At the r²SCAN level, Ca2ZnNSb (P21/m) shows a harmonic mean of the directional hole effective masses of 0.213 m₀, a GH of 35.64 GPa, a Hill Young's modulus EH of 88.30 GPa, a Poisson's ratio (Voigt–Reuss–Hill average) of 0.239, an isotropic aggregate VP of 4.924 km/s and a S-wave velocity of the polycrystalline material of 2.884 km/s.
According to r²SCAN, the (11-20) surface of HfZrBiSb (P-3m1) (10.3 Å film) has a mean nearest-neighbor separation of 2.836 angstrom, a separation of the film's two opposite outermost atomic planes of 8.833 angstrom and a shortest interatomic distance of 2.764 angstrom.
At the r²SCAN level, a neutral Ni vacancy defect (v_Ni) in Rb4NiO4 (C2/m) (36-atom supercell, referenced to the pure elements) (remark: doubtful: it includes the strain energy of another functional's geometry) shows a formation energy E_f of 5.76 eV.
According to r²SCAN+D3(BJ)-ATM, the (100) surface of Pd8SnAs2 (P-1) (13.4 Å film) has a vacuum work function of 4.79 eV.
At the vdW-DF2 level, the (10-11) La2Y3 surface (R-3m) (9.3-Å-thick slab) shows a DOS within ~0.2 eV of EF of 2.021 states/eV per atom.
According to HISS+SOC, the (100) YAlN2 surface (Pna2_1) (11.9-Å-thick slab) has a computed E_gap of 2.65 eV.
At the SCAN level, Cs2LiTlCl6 (Fm-3m) shows a computed largest spacing between adjacent energy levels near the Fermi level of 3.703 eV and a computed gap between the highest occupied and lowest unoccupied levels of 1.936 eV.
According to rVV10, a Si-on-Sb substitution (Si_Sb) (next to 3 Ag) in Ba2AgAuSb2 (P-6m2) (substituted fraction x = 1/8) has a DOS within ~0.4 eV of EF of 0.253 states/eV per atom.
According to rVV10, a P-on-Mo substitution (P_Mo) in ε-MoO3 (with 6.25% phosphorus) has a net spin magnetization integrated over the cell of 1 Bohr magnetons and a max. atomic spin moment ms of 0.467 Bohr magnetons.
At the HSE06 level, Sb substituting for Y in 2H-YCuO2 (P63/mmc) (1 in 8) shows an energy of substitution of 7.33 eV.
According to r²SCAN-L, Yb2PdIr3 (R-3m) has an average volume per atom of 17.8 Å3/atom.
At the r²SCAN level, the (100) Mg5HfAu6 surface (C2/m) (20.9-Å-thick slab) shows a mean nearest-neighbor separation of 2.820 angstrom, a separation of the film's two opposite outermost atomic planes of 18.76 angstrom and a shortest interatomic distance of 2.771 angstrom.
At the PBE0 level, GeSb2Te4 (R3m) shows a computed largest spacing between adjacent energy levels near the Fermi level of 0.938 eV and a computed gap between the highest occupied and lowest unoccupied levels of 0.938 eV.
According to LDA, Si2CGe (Fmm2) has a DOS within ~0.2 eV of EF of 0.065 states/eV per atom.
According to LDA, a Cl-on-Se substitution (Cl_Se) (site 1 of 5) in Hf2Pt3Se5Te5 (Cm) (substituted fraction x = 1/10) has a DOS within ~0.4 eV of EF of 0.274 states/eV per atom.
At the PBEsol level, the (100) surface of BaMgGa3 (I-4m2) (13.5 Å film) shows a computed E_gap of 0.00 eV.